DFT results

When Ga5P2As2Sb in I-4m2 is calculated with PBEsol (remark: without LO-TO splitting), the highest zone-center phonon is 350 cm-1.
We ran r²SCAN on VTi2SiC4 in P3m1 (remark: without LO-TO splitting) and found that its highest zone-center phonon is 788 cm-1.
When BAl4As4Sb in I-4m2 (+1.5% shear, axes [100] and [001]) is calculated with PBEsol (remark: without LO-TO splitting), the highest zone-center phonon is 552 cm-1.
When LaFeGe3 in I4mm is calculated with HSE06 (remark: without LO-TO splitting), the highest zone-center phonon is 312 cm-1.
We ran r²SCAN on SrZrAu2 in P4/mmm (at the lattice parameters of SrZrPd2) (remark: without LO-TO splitting) and found that its highest zone-center phonon is 171 cm-1.
We ran r²SCAN on InAl5P3Sb3 in P3m1 (remark: without LO-TO splitting) and found that its highest zone-center phonon is 439 cm-1.
We ran PBEsol on Ba2SrBi2 in P-3m1 (remark: without LO-TO splitting) and found that its highest zone-center phonon is 102 cm-1.
When V2Nb2CN in P3m1 is calculated with PET-MAD-S 1.6 (machine-learned potential) (remark: without LO-TO splitting), the highest zone-center phonon is 643 cm-1.
We ran PBEsol+D3(BJ) on BeCuP in F-43m (remark: without LO-TO splitting) and found that its highest zone-center phonon is 424 cm-1.
When Nb6C3N2 in C2/m is calculated with PBEsol (remark: without LO-TO splitting), the highest zone-center phonon is 707 cm-1.
We ran MACE-MPA-0+D3(BJ) (machine-learned potential) on Zr2TiS3H3I3 in Cm (remark: without LO-TO splitting) and found that its highest zone-center phonon is 1067 cm-1.
We ran r²SCAN on MgCd2Se3 in Cmc21 (+1% biaxial strain in the (001) plane) (remark: without LO-TO splitting) and found that its highest zone-center phonon is 275 cm-1.